First-principles data

1. CaNbO4 in P-1, No. 2: r2SCAN elastic constant (C45) -20.5 GPa, elastic constant (C46) -0.7 GPa, elastic constant (C56) -4.5 GPa
2. MnTi5Te10 in P-1: r2SCAN+rVV10 elastic constant (C44) 23.7 GPa, elastic constant (C55) 31.2 GPa, elastic constant (C66) 29.0 GPa, elastic constant (C14) -0.6 GPa, elastic constant (C15) -2.8 GPa, elastic constant (C16) 4.7 GPa
3. hexagonal K2SiF6 in P63mc, No. 186: r2SCAN elastic constant (C11) 54.8 GPa, elastic constant (C12) 21.3 GPa, elastic constant (C13) 18.3 GPa, elastic constant (C33) 48.5 GPa, elastic constant (C44) 14.7 GPa
4. Tl3Cd2I7 in Pbam, No. 55: r2SCAN+rVV10 elastic constant (C44) 10.6 GPa, elastic constant (C55) 9.6 GPa, elastic constant (C66) 7.4 GPa
5. CsCrCl3 in C2/c: r2SCAN+U+rVV10 elastic constant (C44) 4.1 GPa, elastic constant (C55) 7.2 GPa, elastic constant (C66) 12.5 GPa, elastic constant (C15) 0.4 GPa, elastic constant (C25) -0.4 GPa, elastic constant (C35) -4.0 GPa
6. CuN4H12I4 in C2/m, No. 12: r2SCAN+rVV10 elastic constant (C44) -0.3 GPa, elastic constant (C55) 4.9 GPa, elastic constant (C66) 9.1 GPa, elastic constant (C15) -0.5 GPa, elastic constant (C25) -2.6 GPa, elastic constant (C35) 5.5 GPa
7. Sc3Pd4Si4 in Immm, No. 71: r2SCAN elastic constant (C11) 228 GPa, elastic constant (C12) 89.5 GPa, elastic constant (C13) 102 GPa, elastic constant (C22) 282 GPa, elastic constant (C23) 85.2 GPa, elastic constant (C33) 261 GPa
8. GdGaGe2O7 in P21/c, No. 14: r2SCAN elastic constant (C11) 180 GPa, elastic constant (C12) 83.4 GPa, elastic constant (C13) 98.1 GPa, elastic constant (C22) 299 GPa, elastic constant (C23) 115 GPa, elastic constant (C33) 239 GPa